Computed values

| Compound | Symmetry | Method | Result |
|---|---|---|---|
| As6 Gd1 S35 Sb17 Te1 | P1, #1 | r2SCAN+rVV10 | bulk elastic modulus 27 GPa |
| Au3 Cu1 Pa2 | Fmmm, #69 | DFT (r2SCAN) | formation energy -0.47 eV atom⁻¹ |